Computed values

Q: What does ωB97M-V/C-PCM//B3LYP-D4 give for the aqueous cleavage of the Si-O bond of SiF3-OSi(OH)3 (a cluster model of SiO2) by HF (1 further explicit water, etchant at 1 mol/L, an alternative to the lowest path found, associative path) (remark: this method missed its lab check; a structure keeps a stray imaginary mode)?
A: The Gibbs energy barrier at 25 °C (largest rise from the reactants or any minimum reached first) is 48.6 kJ/mol.

Q: What does PBEsol give for the band of the torsion of CH3 bonded to N (mixed with the Hf-N stretch of N bonded to two C and Hf; one mode per cell) at the reacting site after the step N-H* + Hf(NEtMe)4 → N-Hf(NEtMe)3* + HNEtMe on SiO2(101) (α-cristobalite, 4.9 NH2/nm²) (1.6 nm² supercell) (remark: not checked against measurements; one of several forms of this termination; the product may have lower forms)?
A: The infrared intensity (per cell, field normal to the surface) is 0.0 km/mol.

Task: estimate the r2SCAN result for La on Ca's site in CaF2 (Fm-3m) (net spin 1 μB at charge 0 and 0 μB at charge -1, in a metastable form at charge 0) (remark: this method missed its lab check).
Answer: transition level above valence band (0/-1) 7.31 eV and transition level below conduction band (0/-1) 0.73 eV

Q: What does LAK with a full core hole on r2SCAN geometries give for an O atom (neighbours Ga at 1.88 Å (which has 5 O), Ga at 2.04 Å (5 O), In at 2.15 Å (6 O); 2.49 Å from the defect) at an O vacancy (charge 0; the missing O was bonded to 1 In and 2 Ga; nearest metals Ga at 2.0 Å, In at 2.1 Å, Ga at 2.3 Å, In at 2.4 Å and In at 3.2 Å) in amorphous oxide of In and Ga in the atomic ratio 2:1 (remark: such values missed their lab check; a learned potential made the glass)?
A: The shift of the onset of the O K-edge absorption (relative to the same atom without the defect) is -0.32 eV and the shift of the centroid of the O K-edge absorption (relative to the same atom without the defect) is -0.20 eV.

Task: estimate the optB88-vdW//rev-vdW-DF2 result for the reaction Mo(C6H6)2* → Mo(C6H6)* + C6H6* on Mo(321) precovered with 10.8 H per nm² (1.67 nm² cell) (remark: the same calculation in rev-vdW-DF2 missed its lab check on clean surfaces' barriers; no saddle, and the path may rise further).
Answer: energy of the proposed path's top relative to the gas-phase reactant -2.52 eV

Q: What does r2SCAN+rVV10 give for an F atom (in F4S, which has no bond to the surface; bonded to S; F-S 1.75 Å; one of 2 alike) of reacted SF6 (split into F4S (with no bond to the surface) and 2 × F (on Si)) on F–Si(100)(2×1) with one Si–F bond per dimer atom (adsorbate coverage of 0.85 per nm²) (remark: other products may be lower)?
A: The height above the adsorbate-free surface's top heavy atom is -0.3 Å.

Q: What does LDA + Landauer transport give for an hcp Ti bicrystal boundary of symmetric tilt type, GB plane (30-31), tilt axis [1-210] (remark: the same calculation in r2SCAN missed its lab check; its magnetic state is unsure)?
A: The specific resistance is 2.40 fΩ m², the mean electron reflection probability is 60.2 % and the Landauer conductance per area is 0.2505 ×10¹⁵ S/m².

Task: estimate the ωB97M-V/SMD//B3LYP-D4 result for the first transition state in the aqueous oxidation of the Si-H bond of SiH3-H by H2O2 with NH3 (3 further explicit waters, etchant at 1 mol/L, its parts already together, multistep oxidation; at this point: Si-O forms).
Answer: Si-H Wiberg bond order (bond to the leaving group) 0.93, intrinsic atomic orbital charge on the central Si 0.61 e, intrinsic atomic orbital charge on the leaving H -0.17 e and Si-O Wiberg bond order (forming bond) 0.16